{"formula": "Fe4TeSe3", "sg": "Amm2", "xc": "r2SCAN+rVV10", "hole effective mass along [010] [m0]": 1.1, "hole effective mass along the a axis [m0]": 1.2, "c-axis hole mass mh,c [m0]": 40}
{"formula": "NiTeSe₂", "sg": "P2₁, no. 4", "xc": "r2SCAN+rVV10", "hole effective mass at 14 degrees from the direction perpendicular to the bc plane [m0]": 0.72, "hole effective mass along [010] [m0]": 2.0, "hole effective mass at 14° from the c axis [m0]": 3.1}
{"formula": "Bi₃(Se₂O₅)(SeO₃)₃F", "sg": "P2₁, no. 4", "xc": "r2SCAN", "hole eff. mass (2° from a) [m0]": 3.0, "hole effective mass along [010] [m0]": 26, "effective mass of holes at 2° to the ab-plane normal [m0]": 49}
{"formula": "K₂ZnSnTe₄", "sg": "I-42m, no. 121", "xc": "r2SCAN+rVV10", "mh (∥ ab) [m0]": 0.59, "c-axis hole mass mh,c [m0]": 1.0}
{"formula": "GeRuSe", "sg": "Pmn2₁, no. 31", "xc": "r2SCAN", "c-axis hole mass mh,c [m0]": 1.1, "hole effective mass along [010] [m0]": 1.1, "hole effective mass along the a axis [m0]": 1.6}
{"formula": "CaGa₂O₄", "sg": "P2₁/c, no. 14", "xc": "r2SCAN", "hole effective mass along a direction 23° from [101] [m0]": 19, "hole effective mass along [010] [m0]": 40}
{"formula": "CsBeF₃", "sg": "Pnma, no. 62", "xc": "r2SCAN", "hole effective mass along [010] [m0]": 5.2, "hole effective mass along the a axis [m0]": 14, "c-axis hole mass mh,c [m0]": 29}
{"formula": "KYP2S6", "sg": "P-1", "xc": "r2SCAN", "hole effective mass along a direction 11° from [11−1] [m0]": 1.1, "hole effective mass along a direction 13° from [111] [m0]": 1.7, "hole effective mass along a direction 15° from [1−10] [m0]": 5.7}
{"formula": "BaS₂", "sg": "Immm, no. 71", "xc": "r2SCAN+rVV10", "hole effective mass along the a axis [m0]": 0.56, "hole effective mass along [010] [m0]": 0.74, "c-axis hole mass mh,c [m0]": 0.98}
{"formula": "TiOCl", "sg": "Pmmn", "xc": "r2SCAN+U+rVV10", "hole effective mass along the a axis [m0]": 2.0, "hole effective mass along [010] [m0]": 6.6, "c-axis hole mass mh,c [m0]": 23}
{"formula": "CaSn2O4", "sg": "Imma", "xc": "r2SCAN", "hole effective mass along [010] [m0]": 0.51, "hole effective mass along the a axis [m0]": 1.4, "c-axis hole mass mh,c [m0]": 1.4}
{"formula": "NaPbYCl6", "sg": "P-31c", "xc": "r2SCAN+rVV10", "mh (∥ ab) [m0]": 0.83, "c-axis hole mass mh,c [m0]": 0.85}